Calculated properties

Within PBEsol, triclinic SnGeSi2O8 (space group P1) (-2.4% biaxial strain parallel to (001)) is found to have a calculated E_g of 3.12 eV.